Computed values

Ag2InSn (space group #156), +1.6% (0001) biaxial strain, out-of-plane dimension fixed / PBEsol / mean distance to the nearest neighbour: 2.957 Å / shortest distance from Sn to its first shell of neighbours: 2.990 Å / longest distance from Sn to its first shell of neighbours: 3.529 Å
Zn5Se4Te (space group I-4m2), +4.5% shear strain between [110] and [001] / r2SCAN / mean distance to the nearest neighbour: 2.469 Å / shortest distance from Zn to its first shell of neighbours: 2.453 Å / longest distance from Zn to its first shell of neighbours: 2.616 Å
GaAlPSb (space group Pmm2), on the lattice of GaAlAsSb / PBE / mean distance to the nearest neighbour: 2.545 Å / mean distance from the P site to its 4 nearest neighbours: 2.504 Å
InGa2N3 (space group #8), +3% (001) biaxial strain, out-of-plane dimension fixed / PBEsol / mean distance to the nearest neighbour: 2.004 Å / shortest distance from N to its first shell of neighbours: 1.935 Å / longest distance from N to its first shell of neighbours: 2.186 Å
Zr4SSeTe6, two-dimensional (2D) nanosheet / PBE+D3(BJ) / mean distance to the nearest neighbour: 2.752 Å / height between the outermost atoms: 10.35 Å / lattice constant a: 3.831 Å / lattice constant b: 6.668 Å / mean distance from the Zr site to its 8 nearest neighbours: 3.061 Å
HfSnS2Se2, two-dimensional (2D) nanosheet, biaxially strained in plane by +3% / PBE / mean distance to the nearest neighbour: 2.570 Å / height between the outermost atoms: 3.133 Å / shortest distance from S to its first shell of neighbours: 2.462 Å / longest distance from S to its first shell of neighbours: 3.305 Å
PtCo2NiB4 (space group #6), cell parameters taken from FeCo2NiB4 / PBEsol / mean distance to the nearest neighbour: 1.934 Å / mean distance from the Pt site to its 7 nearest neighbours: 2.170 Å
Ti2NbC2N (space group #107), -4.5% uniaxial deformation along [100], cell otherwise fixed / PBEsol / mean distance to the nearest neighbour: 2.100 Å / shortest distance from N to its first shell of neighbours: 2.104 Å / longest distance from N to its first shell of neighbours: 2.218 Å